First-principles data

Q: What does r2SCAN on r2SCAN+rVV10 geometries give for a surface Ir atom (bonded to O and 9 Ir, and to Co of the adsorbate; 1.1 Å below the adsorbate-free surface's top heavy atom) beside intact adsorbed Co(CO)3(NO) on Ir(111) with one fcc-bound O atom per four top-layer Ir atoms (2×2 periodicity) (surface coverage 0.98 nm⁻²) (remark: partly dissociated, with a bond stretched by over 18%; at best metastable, as a reacted form is lower)?
A: The Bader charge of Ir (ground state) is 0.15 e and the Bader charge of Ir (with the core hole, counting its charge) is -0.01 e.